{"compound": "ZnHg3Se2STe", "space_group": "Pm", "method": "r²SCAN+D4", "remark": "doubtful: it includes the strain energy of another functional's geometry", "energy of mixing ΔE_mix (reference states: Hg₄Se₂STe and Zn₄Se₂STe, both in space group Pm) [meV atom⁻¹]": 7.512}